IrKS2 (R3m)
functional: r²SCAN
volume: 20 Å³/atom

Al4Pt (R-3m)
functional: LDA
volume: 15 Å³/atom